[HISS] GaGeSe (R-3m), isolated sheet, 2 layers thick: calculated energy gap = 1.58 eV
[r²SCAN] strontium tantalum fluoride SrTaF7 (P2_1/m), (010) face, film thickness 3.6 Å: calculated energy gap = 6.63 eV
[LDA] Bi3Sb3S2Te7 (P1), sheet, 2 layers: calculated energy gap = 0.52 eV
[HISS+SOC] Sc3In2Se6, (010) film, about 12 Å thick (on the ordered crystal's own axes): calculated energy gap = 0.00 eV
[PBEsol+DMFT] Ir-Co compound Ir2Co5 (R-3m), (11-20) face, film thickness 3.9 Å: calculated energy gap = 0.00 eV
[PBEsol] MgBeSe2 (Cm), (010) surface, 9.6 Å film: calculated energy gap = 2.59 eV
[r²SCAN] Ta4Nb4HfTiC10 (P2/m): calculated energy gap = 0.00 eV
[HSE06] palladium tungsten phosphide PdWP2 (P6_3/mmc): calculated energy gap = 0.00 eV
[r²SCAN+D3(BJ)] ordered V2Se0.75S0.25 (I4mm): calculated energy gap = 0.00 eV
[HSE06] sodium metagallate (NaGaO2) (I-42d), (110) face, film thickness 5.5 Å: calculated energy gap = 3.94 eV
[r²SCAN+rVV10] Yb-Co compound Yb3Co (Pnma), (100) face, film thickness 7.1 Å: calculated energy gap = 0.00 eV
[PBEsol] gold tin antimonide Au3SnSb2 (I4/mmm), (100) face, film thickness 6.0 Å: calculated energy gap = 0.00 eV